Calculated properties

[HSE06] B3 AlSb, C at the Sb position: shortest C–Al separation, defect charge -1 = 2.06 Å, distance of the C atom from the lattice site, charge -1 = 0.01 Å